| Formula | Functional | Remark | Unrelaxed work of separation [J/m²] | Spacing [Å] | Work function of the contact [eV] | Change of vacuum level on adding the sheet [eV] |
|---|---|---|---|---|---|---|
| SnO monolayer in contact with PdBi2 | r2SCAN+rVV10 | - | 0.258 | 3.739 | 3.802 | -0.115 |
| MoSSe monolayer (Se side down) in contact with Co(10-10) | r2SCAN+rVV10 | - | 1.098 | 2.225 | 4.828 | 0.302 |
| monolayer Bi2Se3 on W(110) | r2SCAN+rVV10 | the sheet didn't stay whole | 4.842 | 1.925 | 4.999 | 0.107 |
| monolayer TiS3 on Ag(111) | r2SCAN+rVV10 | - | 0.769 | 2.697 | 4.545 | 0.376 |